Within DFT (r2SCAN), CaLaPdAu(001) (Amm2) (top layer Ca, then Au) is found to have a vacuum work function of 2.59 eV.
An Al-on-N antisite defect in AlN (Fm-3m) was studied in hybrid DFT (HSE06) (remark: further charges may be stable), where its (0/1+) charge transition level above the VBM equals 3.21 eV, its (0/1+) charge transition level below the CBM equals 2.85 eV, its (1-/0) charge transition level above the VBM equals 3.41 eV, its (1-/0) charge transition level below the CBM equals 2.65 eV, its (2-/1-) charge transition level above the VBM equals 3.87 eV and its (2-/1-) charge transition level below the CBM equals 2.19 eV.
A neutral Li vacancy defect in LiTaO3 (P-1) (in the lithium-rich limit) was studied in DFT (r2SCAN), where its formation energy E_f equals 5.65 eV.
Within r2SCAN+U, a configurationally random alloy of Zn0.5Co0.5TiO3 (R-3) is found to have a V/N of 10.3 Å³ per atom.
A N dopant on a Se site in Mg3SeS2 (Immm) was studied in r2SCAN with HSE06 band edges (remark: further charges may be stable), where its photoluminescence linewidth at 300 K for recombination of a conduction-band electron with the defect in charge state 0 equals 0.59 eV.
Within DFT (r2SCAN), a neutral Al vacancy defect in CuAu-ordered Ga0.5Al0.5N (P-4m2) (in the aluminum-rich limit) is found to have a formation energy without structural relaxation of 10.15 eV and a change in total magnetization of 3 μB.
Within r2SCAN+rVV10 with HSE06 band edges, a C vacancy defect in C20H14O2 (P-1) (2i position, fractional coordinates 0.25, 0.27, 0.47) is found to have a number of unpaired electrons (q = +1) of 1 and a number of unpaired electrons (q = 0) of 0.00.
Within r2SCAN+rVV10 with HSE06 band edges, an O vacancy defect in MoO3-II (atomic position 2e: 0.6, 0.25, 0.18) (remark: further charges may be stable) is found to have a (1+/2+) charge transition level above the VBM of 2.04 eV and a (1+/2+) charge transition level below the CBM of 1.24 eV.